compound & symmetry & system & functional & remark & result \\
\hline
tetragonal RhNiCu3Al5 & P4mm & +2% biaxial strain in the (100) plane & SevenNet-0 (machine-learned potential) & - & ΔE vs. the undeformed cell 1.331 meV atom⁻¹; direction-averaged in-plane stress σip (positive for tension) 0.317 GPa \\
monoclinic B4N2PSb & Cm & -3% biaxial strain in the (100) plane, other dimensions held & rev-vdW-DF2 & doubtful & ΔE vs. the undeformed cell 28.83 meV atom⁻¹ \\
orthorhombic CaMg2Ir & Cmcm & +0.5% biaxial strain in the (001) plane & PET-OMAD-S (machine-learned potential) & - & ΔE vs. the undeformed cell 0.058 meV atom⁻¹; direction-averaged in-plane stress σip (positive for tension) 0.161 GPa \\
Ba2Si3O8 & P21 & +1.5% biaxial strain in the (001) plane & r²SCAN+D3(BJ)-ATM & - & ΔE vs. the undeformed cell 2.307 meV atom⁻¹; direction-averaged in-plane stress σip (positive for tension) 1.522 GPa \\
monoclinic CaGe4O9 & C2 & +0.5% biaxial strain in the (010) plane & PBEsol & - & ΔE vs. the undeformed cell 0.294 meV atom⁻¹; direction-averaged in-plane stress σip (positive for tension) 1.031 GPa \\
Al4GaNP4 & Imm2 & -1% uniaxial strain along [001] & GFN1-xTB (tight binding) & - & ΔE vs. the undeformed cell 0.389 meV atom⁻¹; applied uniaxial stress (σ > 0 for tension) -0.633 GPa \\
orthorhombic Cd3MgS2Te2 & Pmm2 & +1.6% biaxial strain in the (100) plane & BLYP+D3 & - & ΔE vs. the undeformed cell 3.246 meV atom⁻¹; direction-averaged in-plane stress σip (positive for tension) 1.124 GPa \\
trigonal Ba5V5O14 & P-3m1 & +1% biaxial strain in the (0001) plane & PBEsol & doubtful & ΔE vs. the undeformed cell 1.655 meV atom⁻¹; direction-averaged in-plane stress σip (positive for tension) 2.014 GPa \\
tetragonal W3MoCu2Al10 & P4/mmm & +1% biaxial strain in the (001) plane & PBEsol & - & ΔE vs. the undeformed cell 3.267 meV atom⁻¹; direction-averaged in-plane stress σip (positive for tension) 3.644 GPa \\
monoclinic MoWPt4 & C2/m & +1.6% biaxial strain in the (100) plane, other dimensions held & PET-MAD-S 1.6 (machine-learned potential) & - & ΔE vs. the undeformed cell 13.99 meV atom⁻¹; direction-averaged in-plane stress σip (positive for tension) 8.912 GPa \\
orthorhombic NbAu5 & Cmmm & +2% biaxial strain in the (001) plane & PET-OMat-S (machine-learned potential) & - & ΔE vs. the undeformed cell 3.881 meV atom⁻¹; direction-averaged in-plane stress σip (positive for tension) 1.712 GPa \\
orthorhombic Ni5Ag3 & Fmmm & -2.4% uniaxial strain along [100] & PET-OMat-S (machine-learned potential) & - & ΔE vs. the undeformed cell 3.996 meV atom⁻¹; applied uniaxial stress (σ > 0 for tension) -4.237 GPa \\